Relaxed structures from a DFT study of B on Ga's site next to F on N's site in GaN (P63mc)

They can include metastable forms, forms that only their symmetry keeps from distorting, and reference structures, such as a clean host or a free molecule. Many lattices were held, and may come from another functional. Learned potentials proposed many of the starting structures, and made any amorphous part.

A supercell with the defect (1 B, 1 F, 77 Ga and 77 N atoms, charge +1, net moment 1 μB), relaxed in HSE06:
156
Lattice="11.1438 -2.7574 5.1846 -1.592 -8.2721 10.3692 6.3679 -5.5148 -10.3692" pbc="T T T"
N 7.964 -6.416 -8.412
Ga 6.343 -7.246 -7.751
N 4.679 -4.647 -6.125
N 9.566 -7.359 -5.822
N 12.763 -7.353 -5.791
N 6.367 -7.337 -5.817
Ga 6.369 -9.184 -5.199
Ga 7.977 -6.452 -5.17
Ga 4.76 -6.443 -5.227
Ga 11.156 -6.438 -5.18
N 4.771 -6.419 -3.273
N 3.19 -3.687 -3.269
N 6.342 -3.694 -3.329
N 6.378 -9.176 -3.249
N 9.552 -9.191 -3.232
N 12.707 -9.211 -3.225
N 7.973 -6.439 -3.225
N 11.169 -6.441 -3.224
N 15.841 -8.914 -3.104
N 14.492 -6.638 -3.093
Ga 4.783 -10.079 -2.64
Ga 7.961 -10.106 -2.6
Ga 11.122 -10.13 -2.585
Ga 14.284 -10.107 -2.571
Ga 9.559 -7.357 -2.583
Ga 12.71 -7.397 -2.562
Ga 6.368 -7.339 -2.61
Ga 4.775 -4.593 -2.606
Ga 7.95 -4.59 -2.63
B 15.481 -7.595 -2.424
N 4.785 -10.065 -0.683
N 6.364 -7.337 -0.653
N 4.772 -4.588 -0.653
N 7.949 -4.587 -0.666
N 6.381 -12.856 -0.645
N 7.963 -10.106 -0.645
N 11.134 -10.121 -0.631
N 14.307 -10.122 -0.632
N 9.548 -7.351 -0.631
N 12.708 -7.365 -0.622
N 3.179 -7.343 -0.647
N 11.142 -4.599 -0.634
N 3.175 -1.833 -0.647
Ga 4.777 -11.916 -0.247
Ga 11.147 -11.959 0.009
Ga 14.316 -11.961 -0.001
Ga 7.981 -11.94 0.001
Ga 3.185 -9.178 -0.007
Ga 6.383 -9.173 -0.027
Ga 9.551 -9.189 0.007
Ga 12.715 -9.202 0.018
Ga 4.772 -6.426 -0.009
Ga 7.956 -6.42 -0.011
Ga 11.129 -6.428 0.019
Ga 14.308 -6.446 -0.037
Ga 3.18 -3.67 -0.005
Ga 6.366 -3.676 -0.001
Ga 9.544 -3.68 -0.016
Ga 1.592 -0.908 0.008
F 4.383 -11.632 1.637
N 8.031 -11.942 1.946
N 6.387 -9.179 1.932
N 1.573 -6.404 1.95
N 4.772 -6.432 1.947
N 3.18 -3.674 1.948
N 9.547 -3.68 1.941
N 9.562 -14.715 1.955
N 11.175 -11.955 1.967
N 14.32 -11.944 1.952
N 3.172 -9.167 1.952
N 9.558 -9.185 1.961
N 12.729 -9.186 1.964
N 7.965 -6.42 1.953
N 11.141 -6.418 1.973
N 6.37 -3.677 1.96
Ga 6.446 -12.852 2.625
Ga 9.592 -12.878 2.599
Ga 12.75 -12.885 2.614
Ga 7.973 -10.115 2.593
Ga 11.144 -10.116 2.602
Ga 14.325 -10.101 2.58
Ga 4.787 -9.961 2.609
Ga 3.161 -7.319 2.587
Ga 6.377 -7.328 2.585
Ga 9.553 -7.349 2.599
Ga 12.733 -7.346 2.589
Ga 1.569 -4.556 2.585
Ga 4.771 -4.593 2.588
Ga 7.965 -4.587 2.606
Ga 11.13 -4.581 2.614
Ga 3.19 -1.84 2.593
Ga 6.376 -1.841 2.607
N 14.332 -15.619 4.503
N 4.764 -10.12 4.518
N 7.965 -10.114 4.546
N 3.182 -7.354 4.539
N 6.371 -7.357 4.542
N 12.724 -7.333 4.546
N 1.59 -4.588 4.538
N 4.776 -4.601 4.541
N 6.394 -12.892 4.58
N 9.566 -12.874 4.555
N 12.754 -12.91 4.593
N 1.592 -10.121 4.553
N 11.148 -10.124 4.558
N 9.554 -7.35 4.554
N 7.974 -4.578 4.578
N 11.113 -4.555 4.591
Ga 4.755 -11.985 5.055
Ga 12.781 -14.753 5.247
Ga 11.16 -11.966 5.199
Ga 7.979 -11.947 5.199
Ga 3.172 -9.187 5.185
Ga 6.379 -9.2 5.182
Ga 9.559 -9.192 5.188
Ga 12.729 -9.177 5.178
Ga 1.593 -6.428 5.175
Ga 4.775 -6.439 5.18
Ga 7.964 -6.43 5.185
Ga 11.133 -6.408 5.194
Ga 3.187 -3.681 5.183
Ga 6.357 -3.685 5.191
Ga 9.534 -3.61 5.237
N 7.976 -11.948 7.147
N 3.181 -9.195 7.128
N 6.371 -9.196 7.129
N 9.565 -9.192 7.144
N 1.601 -6.43 7.13
N 4.775 -6.444 7.132
N 7.97 -6.412 7.141
N 11.189 -12.004 7.155
N 11.111 -6.349 7.151
Ga 4.771 -10.13 7.742
Ga 0.02 -7.357 7.748
Ga 9.564 -12.876 7.786
Ga 12.79 -12.937 7.802
Ga 1.592 -10.118 7.765
Ga 7.968 -10.108 7.779
Ga 11.157 -10.132 7.776
Ga 3.188 -7.36 7.775
Ga 6.367 -7.355 7.771
Ga 9.558 -7.343 7.78
N 4.772 -10.122 9.703
N 7.961 -10.108 9.732
N 11.147 -10.118 9.731
N 3.189 -7.36 9.727
N 6.364 -7.36 9.721
N 9.551 -7.351 9.734
Ga 11.137 -11.955 10.369
Ga 3.187 -9.199 10.362
Ga 6.357 -9.197 10.353
Ga 9.555 -9.192 10.361
N 11.139 -11.955 12.327
N 6.36 -9.193 12.31
N 9.557 -9.186 12.327
Ga 7.945 -10.117 12.914
